Calculated properties

When the beryllium-beryllium pair (BeB–BeB) in h-BN in P63/mmc (at the measured lattice, charge 0, spin 1, about C1 symmetry, nucleus: Be with 3 N at 1.60 to 1.65 Å, part of the defect, 1.6 Å from the atom with the most spin) is calculated with HSE06, the isotropic ⁹Be hyperfine coupling a is 4.94 MHz, the axial ⁹Be hyperfine coupling b (A∥ = a + 2b) is -0.70 MHz, the quadrupole coupling eQVzz/h of ⁹Be is 1.51 MHz, the field-gradient asymmetry η is 0.11, the net spin on the atom (in its Voronoi cell) is 0.007 electrons and the net s spin on the atom (in its PAW sphere) is -0.007 electrons.